{"formula": "cubic K2NaAlF6", "sg": "Fm-3m", "xc": "r2SCAN", "total magnetic moment per atom [Bohr magnetons per atom]": 0.0}